Computed values

We ran r2SCAN on CrO in #131 (under biaxial strain of -0.8% in the (001) plane) and found that its highest spin magnetic moment among all atomic sites is 3.386 μ_B, its strain energy is 0.970 meV/atom and its half-trace of the in-plane stress tensor (compression negative) is -1.430 GPa.